Calculated properties

DFT-PBEsol gives a neutral Fe vacancy (V_Fe) in FeMn5Ge3 [P63/mcm, no. 193] (36-site supercell) a DOS near EF (about ±0.4 eV) of 0.863 states/eV per atom, an electron spin polarization in an energy window around EF of 4.85 %, a total magnetic moment per cell of 48.53 μ_B and a largest atomic spin magnetic moment of 2.545 μ_B.
DFT-r2SCAN gives a neutral C vacancy (V_C) (next to 3 Al and 3 Ti) in Ti3Al4C6 [R-3m, no. 166] (52-atom simulation cell, with respect to the elemental phases) a defect formation energy of 0.89 eV.
DFT-PBEsol gives Co5CrWTi [Amm2, no. 38] a net magnetic moment μ of 0.18 Bohr magnetons per atom.
DFT-PBEsol predicts that a neutral Ti vacancy in Ba2Ti2O5 [P4/mmm] (36-atom cell, from the pure elements) has a defect formation energy of 3.25 eV.
HISS predicts that a (110) slab of lithium gallate [I-42d, no. 122] (t_film = 9.5 Å) has a VBM depth below vacuum of 7.97 eV.
SevenNet-0 (machine-learned potential) gives ZrIrSi [Pnma] a volume per atom of 16.3 Å^3/atom.
DFT-r2SCAN gives a (100) slab of SnCdK2S4 [C2, no. 5] (t_film = 14.2 Å) an electron affinity (EA) of 3.68 eV.
DFT-HSE06 gives the (311) surface of L12 Fe3Ga [Pm-3m] (5.4 Å film) a workfunction of 4.11 eV.
DFT-HSE06 predicts that As substituting for Te (3-fold site) in In2Te3 [Cm] (1 in 21) has a calculated largest eigenvalue gap in the neighborhood of the Fermi level of 0.833 eV and a calculated highest occupied to lowest unoccupied eigenvalue gap of 0.000 eV. In experiments on undoped In2Te3 (β, F-43m), the band gap is 1.02 eV (300 K, indirect, optical).
DFT-HSE06 gives a neutral Zr vacancy (V_Zr) (next to 3 C) in AlZr3CN [P-3m1, no. 164] (36-site supercell) a DOS near EF (about ±0.4 eV) of 0.347 states/eV per atom.
DFT-r2SCAN predicts that cubic VCsF3 has a calculated largest eigenvalue gap in the neighborhood of the Fermi level of 2.822 eV and a calculated highest occupied to lowest unoccupied eigenvalue gap of 2.822 eV.
DFT-HSE06 predicts that a (110) film of Y4RuCu3 (about 7 Å thick) has a workfunction of 3.33 eV.
DFT-HSE06 predicts that a neutral O vacancy (V_O) (6-fold site) in KH3O2 [P21/c, no. 14] (24-site supercell) has a calculated largest eigenvalue gap in the neighborhood of the Fermi level of 6.191 eV and a calculated highest occupied to lowest unoccupied eigenvalue gap of 6.191 eV.
DFT-r2SCAN predicts that a neutral S vacancy (V_S) in Ag3HfS4 [P-43m, no. 215] (32-atom simulation cell, with respect to the elemental phases) has a defect formation energy of 1.57 eV.
DFT (LDA) predicts that a (100) slab of Cu6Pt2Mn [C2/m, no. 12] (t_film = 5.3 Å) (remark: not the ground state) has a net magnetic moment μ of 0.48 Bohr magnetons per atom.
DFT (LDA) predicts that In5N2As3 [Cm] has a DOS near EF (about ±0.4 eV) of 0.068 states/eV per atom.